{"compound": "HfO₆Sr₂Zr", "space_group": "Pmna, orthorhombic", "method": "HSE06@PBE", "computed band-gap energy [eV]": 5.55}
{"compound": "ClCs₂PTi", "space_group": "P6̄m2, hexagonal", "method": "GGA-PBEsol", "mean atomic volume [Å³/atom]": 35.8}
{"compound": "MoSe₂Te₂W", "space_group": "P2₁/m, monoclinic", "system": "[100] axis strained uniaxially by +0.75%", "method": "PBE+D3(BJ)", "mean atomic volume [Å³/atom]": 22.6}
{"compound": "Y2GeSiO7", "space_group": "Cm", "system": "-1.5% uniaxial strain along [001]", "method": "vdW-DF-cx", "remark": "doubtful", "harmonic average of the effective mass of holes over crystal directions [m_e]": 2.748}
{"compound": "iron diiodide (FeI₂)", "system": "two-dimensional crystal", "method": "GGA-PBE", "DOS near EF (about ±0.2 eV) [states/eV per atom]": 1.088, "spin polarisation in the vicinity of the Fermi level [%]": -99.70, "maximum local spin moment [μ_B]": 3.400, "in-plane ⟨Y2D⟩ [N/m]": 30.91}
{"compound": "LiFeF3", "space_group": "Cmc21", "method": "LDA", "maximum local spin moment [μ_B]": 3.542}
{"compound": "Br₃Cl₃Cs₂Zn₂", "space_group": "P6̄m2, hexagonal", "system": "+2.4% (101̄0) biaxial strain, out-of-plane dimension fixed", "method": "GGA-PBE", "remark": "doubtful", "harmonic average of the effective mass of holes over crystal directions [m_e]": 1.178}
{"compound": "zirconium chloride (ZrCl₄)", "space_group": "C2/c, monoclinic", "system": "in the unit cell of TiCl₄", "method": "HSE06", "computed band-gap energy [eV]": 4.61}
{"compound": "I₆NaPb₂Rb", "space_group": "P4/mmm, tetragonal", "method": "revPBE+D3(BJ)", "remark": "doubtful: it includes the strain energy of another functional's geometry", "formation energy from the elements [eV atom⁻¹]": -1.06}
{"compound": "CaCdIn₁₀", "space_group": "P6/mmm, hexagonal", "method": "GGA-PBE", "formation energy from the elements [eV atom⁻¹]": 0.03}
{"compound": "CdHgSeTe", "space_group": "Pmm2, orthorhombic", "system": "(010)-plane biaxial strain: -4.5%", "method": "GGA-PBEsol", "mean atomic volume [Å³/atom]": 30.0}
{"compound": "Al₃CuIrMo₃", "space_group": "P3m1, trigonal", "system": "(0001)-plane biaxial strain: -2%", "method": "PET-MAD-S 1.6 (machine-learned potential)", "E(ε) − E(0) [meV/atom]": 12.87, "mean in-plane stress (negative in compression) [GPa]": -6.774}